Computed values

Er2Si2O7 (P21/c, no. 14) by DFT-HSE06 (remark: 4f levels left out) -> computed E_gap 6.7 eV
zinc-blende ZnTe by AMSET without the carriers' screening of phonons (r2SCAN's bands fitted to HSE06's, with spin-orbit coupling) -> AMSET-calculated electron mobility μe at 600 K 247 cm²/Vs, S (AMSET, ne = 10¹⁹ cm⁻³, T = 600 K) -149 μV/K, electron mobility μe at 600 K along the second-highest-mobility axis (AMSET) 247 cm²/Vs, Fröhlich scattering rate for electrons in the pristine material at 600 K 48.6 per ps, relative contribution of polar optical phonons to electron scattering in the pure crystal at 600 K 93 %, AMSET n-type PF_best/PF_worst at 600 K and the optimal doping for the best axis 1.0
RbFeMo2O8 (P-3m1, no. 164) by r2SCAN+U (remark: the magnetic order is undecided) -> magnetic moment per atom 0.0 μB/atom
1T-TiTe2 by DFT-r2SCAN -> current spin polarization P (majority minus minority) 0.00 %, smallest unscreened plasma frequency for any polarisation direction 2.05 eV, max. eigenvalue of the ωp tensor 3.39 eV, ρλ product 26.7 10⁻¹⁶ Ω m², ρλ along the best axis 21.0 10⁻¹⁶ Ω m², highest ρλ among the transport axes 58.5 10⁻¹⁶ Ω m²